Q: What does GGA-PBEsol give for ScNbO4 (scandium niobate) [P-4m2, No. 115] (at 9 GPa)?
A: The change in volume is -4.300 %.

Task: estimate the GGA-PBEsol result for Cs3ZnCl5 [I4/mcm, No. 140] (+0.5% uniaxial strain along [100]).
Answer: energy relative to the unstrained cell 0.014 meV/atom and uniaxial stress, positive in tension 0.066 GPa

Task: estimate the DFT-LDA result for LiNbO3 (lithium niobate) [C2/m, No. 12] (+1.6% uniaxial strain along [010]).
Answer: mean electron mass 1.28 m_e

Task: estimate the GFN1-xTB (tight binding) result for AlB5N6 [P-62m, No. 189] (-1.5% uniaxial strain along [1-100]).
Answer: volume 10.2 Å³/atom

Task: estimate the MACE-MPA-0 (machine-learned potential) result for MnFePd3Ni3 [P4mm, No. 99] (-0.5% biaxial strain in the (001) plane).
Answer: volume 13.2 Å³/atom

Task: estimate the DFT-LDA result for AsTe [Fm-3m] (-1% biaxial strain in the (111) plane) (remark: doubtful).
Answer: density of states within about 0.2 eV of the Fermi level 0.528 states/eV per atom and mean Fermi velocity 14.85 10⁵ m/s

Q: What does AM05 give for Na2Mn2PAs [P4mm, No. 99] (spins ferromagnetic)?
A: The density of states within about 0.4 eV of the Fermi level is 0.606 states/eV per atom, the spin polarisation near the Fermi level is -21.93 % and the largest spin moment on one atom is 1.520 μB.

Task: estimate the GGA-PBEsol result for GaAl2 [C2/c] (at 8 GPa).
Answer: density of states within about 0.2 eV of the Fermi level 0.359 states/eV per atom

Q: What does revTPSS give for CaPd2As2 [I4/mmm] (remark: doubtful: it includes the strain energy of another functional's geometry)?
A: The energy of formation is -0.72 eV/atom.

Q: What does mBJ give for H2ZnSO5 [P-1, No. 2] (-3.6% biaxial strain in the (100) plane) (remark: doubtful: the differences between the cells may be largely numerical noise or rounding)?
A: The hole mass (harmonic mean over directions) is 2.381 m_e.

Q: What does HSE06@PBE give for Li16Ta2N8O [R-3, No. 148]?
A: The theoretical band gap is 4.51 eV.

Task: estimate the DFT-LDA result for KHgAs [P63/mmc].
Answer: energy of formation -0.54 eV/atom

Task: estimate the GW (G₀W₀@PBE) result for ordered Ge0.1Si0.9 [I-4, No. 82] (-2.4% biaxial strain in the (001) plane).
Answer: theoretical smallest direct gap 1.328 eV

Task: estimate the r2SCAN meta-GGA result for Li2FeCuO4 [I-4m2, No. 119].
Answer: net moment 0.65 μB/atom

Q: What does vdW-DF-cx give for CoCu [Cmmm, No. 65] (at 20 GPa)?
A: The net moment is 0.74 μB/atom.

Q: What does GGA-PBE give for YInGa2O6 [R3, No. 146]?
A: The theoretical band gap is 2.61 eV.